cubic CuInZn (F-43m), lattice parameters set to PtZnIn values / HSE06 / density of states within about 0.2 eV of the Fermi energy: 0.308 states/eV per atom / avg. Fermi velocity v$_F$: 14.23 10⁵ m/s
trigonal LaP$_2$Pd$_2$Sr (P-3m1) / WC / density of states within about 0.2 eV of the Fermi energy: 0.242 states/eV per atom
cubic Al$_2$CNSc$_6$ (Fm-3m) / rev-vdW-DF2 / density of states within about 0.2 eV of the Fermi energy: 0.339 states/eV per atom
rhombohedral Ge$_3$Pb$_4$Sn$_3$ (R3m) / revTPSS / density of states within about 0.2 eV of the Fermi energy: 0.170 states/eV per atom
tetragonal Cu$_4$IrNi (P4/mmm) / PBEsol / density of states within about 0.2 eV of the Fermi energy: 0.800 states/eV per atom / arithmetic mean of the Voigt and Reuss shear moduli: 70.80 GPa / Hill-averaged Young's modulus: 190.6 GPa / elastic stiffness coefficient c$_{11}$: 303.7 GPa / elastic stiffness coefficient c$_{12}$: 153.4 GPa / elastic stiffness coefficient c$_{13}$: 184.7 GPa
orthorhombic AuNb (Cmme) / PBEsol / density of states within about 0.2 eV of the Fermi energy: 0.607 states/eV per atom / avg. Fermi velocity v$_F$: 5.323 10⁵ m/s / arithmetic mean of the Voigt and Reuss shear moduli: 36.85 GPa / Hill-averaged Young's modulus: 103.7 GPa / direction-averaged ω$_p$: 6.297 eV / ρ$_{0λ}$ averaged over transport directions: 8.654 10⁻¹⁶ Ω m²
δ-AuSn (P6$_3$/mmc) / SCAN / density of states within about 0.2 eV of the Fermi energy: 0.309 states/eV per atom / avg. Fermi velocity v$_F$: 11.69 10⁵ m/s
tetragonal Al$_2$MnPb (I4/mmm), lattice parameters set to MnGaAl$_2$ values / LDA / density of states within about 0.2 eV of the Fermi energy: 0.705 states/eV per atom / avg. Fermi velocity v$_F$: 3.181 10⁵ m/s / spin polarization around the Fermi energy: -29.43 % / largest local spin magnetic moment μ$_{spin}$: 1.957 μ_B
tetragonal AlAuMg$_4$ (I422) / HSE06 / density of states within about 0.2 eV of the Fermi energy: 0.366 states/eV per atom
trigonal GaSc$_3$Zn$_2$ (P-3m1), -1.6% biaxial strain parallel to (0001) / r2SCAN / density of states within about 0.2 eV of the Fermi energy: 0.670 states/eV per atom / strain energy E$_s$: 6.516 meV/atom / mean in-plane stress σ$_∥$ (positive = tensile): -3.595 GPa
orthorhombic Ag$_2$PdPt$_5$ (Immm) / rMS-RPBEl / density of states within about 0.2 eV of the Fermi energy: 0.939 states/eV per atom
rhombohedral I$_2$Lu$_2$Pb (R-3m), (0001) biaxial strain, ε$_∥$ = -2.25%, ε$_⊥$ = 0 / optB88-vdW / density of states within about 0.2 eV of the Fermi energy: 0.227 states/eV per atom / strain energy E$_s$: 8.278 meV/atom / mean in-plane stress σ$_∥$ (positive = tensile): -1.584 GPa
tetragonal BCaPPt$_2$ (I4mm) / LDA / density of states within about 0.2 eV of the Fermi energy: 0.442 states/eV per atom
tetragonal InY$_2$Zn (P4/mmm), uniaxial [001] strain of +1.2% / MS0 / density of states within about 0.2 eV of the Fermi energy: 0.673 states/eV per atom / avg. Fermi velocity v$_F$: 3.654 10⁵ m/s / strain energy E$_s$: 0.570 meV/atom / applied uniaxial stress (σ > 0 for tension): 0.754 GPa
orthorhombic NiV (Cmmm), lattice parameters set to VRh values / r2SCAN / density of states within about 0.2 eV of the Fermi energy: 1.510 states/eV per atom / avg. Fermi velocity v$_F$: 1.875 10⁵ m/s
tetragonal Pd$_2$Ta$_3$ (I4/mmm), -2% biaxial strain parallel to (001) / r²SCAN-L / density of states within about 0.2 eV of the Fermi energy: 0.681 states/eV per atom / mean in-plane stress σ$_∥$ (positive = tensile): -4.583 GPa